LaNb3O9 in C2/m by r2SCAN meta-GGA -> elongation of the Wulff polyhedron 1.2, equilibrium morphology flatness 1.11, percentage area of the main crystallographic form in the equilibrium habit 28 %, weighted surface energy of the Wulff shape 0.93 J/m2, formation energy ΔE_f for a 5 nm crystallite -3.005 eV atom⁻¹, sphericity of the equilibrium crystal shape 0.90
tetragonal Sc7GaN7 in No. 129 by r2SCAN meta-GGA -> elongation of the Wulff polyhedron 1, percentage area of the main crystallographic form in the equilibrium habit 95 %
monoclinic ordered In0.5Ga0.5AlO3 in No. 15 by r2SCAN meta-GGA -> elongation of the Wulff polyhedron 1.37, equilibrium morphology flatness 1.49, percentage area of the main crystallographic form in the equilibrium habit 39 %, weighted surface energy of the Wulff shape 0.94 J/m2, formation energy ΔE_f for a 5 nm crystallite -2.445 eV atom⁻¹, sphericity of the equilibrium crystal shape 0.86
Sc9Sb3N8 in P-3m1 by r2SCAN meta-GGA -> elongation of the Wulff polyhedron 1, percentage area of the main crystallographic form in the equilibrium habit 95 %